First-principles data

Calculations on an In atom (bonded to 5 O; 2.88 Å from the defect) at an O vacancy holding one H (charge +1; as H on metal; the missing O was bonded to 3 In; nearest metals In at 2.1 Å, In at 2.2 Å, In at 2.9 Å, In at 3.5 Å and Zn at 3.6 Å) in amorphous indium-zinc oxide (1:5 In:Zn) with HSE06 on r2SCAN geometries (remark: such values missed their lab check, which had only other elements; a learned potential made the glass) yield a ¹¹⁵In quadrupole coupling C_Q (eQV_zz/h) of 287 MHz.
With DFT (r2SCAN), we obtain for an In atom (bonded to 5 O; 3.93 Å from the defect) at an O vacancy (charge +2; the missing O was bonded to 3 Ga and 1 Zn; nearest metals Ga at 2.1 Å, Zn at 2.3 Å, Ga at 2.4 Å, Ga at 2.4 Å and Ga at 3.1 Å) in low-density a-InGaZnO4 model with ρ = 5.53 g·cm⁻³ (remark: such values missed their lab check, which had only other elements; a learned potential made the glass) a ¹¹⁵In quadrupole coupling C_Q (eQV_zz/h) of 79 MHz and an EFG asymmetry parameter η of 0.62.
With LAK on r2SCAN geometries, we obtain for an In atom (bonded to 5 O; 3.72 Å from the defect) at an O vacancy holding one H (charge +1; as H on metal; the missing O was bonded to 4 In; nearest metals In at 2.0 Å, In at 2.3 Å, In at 2.6 Å, In at 2.6 Å and In at 3.5 Å) in a-In–Ga–Zn–O with cation ratio In:Ga:Zn = 4:1:1 (remark: such values missed their lab check, which had only other elements; a learned potential made the glass) a ¹¹⁵In quadrupole coupling C_Q (eQV_zz/h) of -85 MHz.
Calculations on an In atom (bonded to 5 O; 2.96 Å from the defect) at interstitial H (charge -1; as H on metal; nearest metals In at 1.9 Å, In at 2.1 Å, In at 3.0 Å, Zn at 3.3 Å and Ga at 3.6 Å) in a-In–Ga–Zn–O with cation ratio In:Ga:Zn = 4:2:3 with HSE06 on r2SCAN geometries (remark: such values missed their lab check, which had only other elements; a learned potential made the glass; usually not the lowest form at this charge) yield a ¹¹⁵In quadrupole coupling C_Q (eQV_zz/h) of 216 MHz.